First-principles data

[TASK on r²SCAN geometries] BN in the cubic F-43m structure with 3.12% of the N atoms replaced by Ge (2.7×10²¹ cm⁻³), periodic dopant array, charge state q = 0, cell fixed to the undoped r2SCAN lattice, local symmetry 3m, no SOC (remark: not checked against measurements; another form is close in energy, and other methods may prefer it): calculated mean energy of the lowest majority-spin impurity band in the gap (above the valence band edge) = 1.75 eV, calculated bottom of the lowest majority-spin impurity band in the gap (above the valence band edge) = 1.53 eV, calculated top of the lowest majority-spin impurity band in the gap (above the valence band edge) = 2.20 eV, filling of the lowest majority-spin impurity band in the gap = 100 %, share on Ge of the lowest majority-spin impurity band in the gap = 34 %, share on Ge's neighbors of the lowest majority-spin impurity band in the gap = 27 %
[TASK on r²SCAN geometries] InGaZnO4:V (R3m, 11.1% substitution on the In site, [V] = 1.4×10²¹ cm⁻³), gallium and zinc occupying different crystal layers, neutral dopant superlattice, r2SCAN cell parameters of the undoped host, site symmetry m (C_s), SOC excluded (remark: not checked against measurements; another form is close in energy, and other methods may prefer it; the relaxation didn't fully converge): calculated mean energy of the lowest majority-spin impurity band in the gap (above the valence band edge) = 1.64 eV, calculated bottom of the lowest majority-spin impurity band in the gap (above the valence band edge) = 1.59 eV, calculated top of the lowest majority-spin impurity band in the gap (above the valence band edge) = 1.70 eV, filling of the lowest majority-spin impurity band in the gap = 100 %, share on V of the lowest majority-spin impurity band in the gap = 87 %, share on V's neighbors of the lowest majority-spin impurity band in the gap = 7 %
[HSE06 on r²SCAN geometries] 4H-SiC (P63mc) with Be on 1.56% of the C sites (7.6×10²⁰ cm⁻³), periodic array of neutral dopants, site beside 4 Si (quasi-cubic), at the undoped r2SCAN lattice, site symmetry 3m, no spin-orbit coupling (remark: not checked against measurements; another form is close in energy, and other methods may prefer it; the valence band edge is ill-defined): calculated mean energy of the lowest majority-spin impurity band in the gap (above the valence band edge) = 0.25 eV, calculated bottom of the lowest majority-spin impurity band in the gap (above the valence band edge) = 0.13 eV, calculated top of the lowest majority-spin impurity band in the gap (above the valence band edge) = 0.62 eV, filling of the lowest majority-spin impurity band in the gap = 100 %, share on Be of the lowest majority-spin impurity band in the gap = 25 %, share on Be's neighbors of the lowest majority-spin impurity band in the gap = 27 %
[TASK on r²SCAN geometries] V-substituted 4H-SiC (P63mc, 6.25% of Si atoms replaced, dopant density 3.0×10²¹ cm⁻³), periodic array of neutral dopants, site beside 4 C (quasi-cubic), at the undoped r2SCAN lattice, no spin-orbit coupling (remark: not checked against measurements): calculated mean energy of the lowest majority-spin impurity band in the gap (above the valence band edge) = 1.56 eV, calculated bottom of the lowest majority-spin impurity band in the gap (above the valence band edge) = 1.49 eV, calculated top of the lowest majority-spin impurity band in the gap (above the valence band edge) = 1.67 eV, filling of the lowest majority-spin impurity band in the gap = 90 %, share on V of the lowest majority-spin impurity band in the gap = 85 %, share on V's neighbors of the lowest majority-spin impurity band in the gap = 3 %